Computed values

Ca2MnCl6 (R-3) / PBEsol+U+SOC / largest spin moment on one atom: 4.618 μB / largest orbital moment on one atom, in size: 0.001 μB
SF6 (Im-3m), at 6 GPa / vdW-DF (remark: without LO-TO splitting) / highest zone-center phonon: 804 cm⁻¹